Simulation summary

[mBEEF] WRhAl in P3₁12, #151: ΔHf = -0.3 eV atom⁻¹
[r2SCAN-L] TaMoW₆ in Cmmm, #65 (remark: doubtful: it includes the strain energy of another functional's geometry): ΔHf = 0.0 eV atom⁻¹
[LDA] Mo₂Pb₃Sb in Fmm2, #42: ΔHf = 0.3 eV atom⁻¹
[WC] CsAuZrF6 in C2 (remark: doubtful: it includes the strain energy of another functional's geometry): ΔHf = -2.7 eV atom⁻¹
[OFR2] WGeSi in C2/m, #12 (remark: doubtful: it includes the strain energy of another functional's geometry): ΔHf = -0.1 eV atom⁻¹
[PET-MAD-S 1.6 (machine-learned potential)] ordered In₀.₄Al₀.₆Sb in Imm2, #44: ΔHf = -0.2 eV atom⁻¹
[PET-OMat-S (machine-learned potential)] CaRhP in P-6m2, #187: ΔHf = -1.0 eV atom⁻¹
[LDA] GaAsSiTe in P3m1, #156: ΔHf = -0.1 eV atom⁻¹
[r2SCAN] YScAg in I4mm, #107: ΔHf = -0.2 eV atom⁻¹
[LDA] Sr₂In₂O₅ in I-42m, #121 (remark: doubtful: it includes the strain energy of another functional's geometry): ΔHf = -2.4 eV atom⁻¹
[r2SCAN] Li₂YAlSeS₃ in Pm, #6: ΔHf = -1.7 eV atom⁻¹
[r2SCAN+rVV10] Ba3Cu2O5 in Immm: ΔHf = -2.1 eV atom⁻¹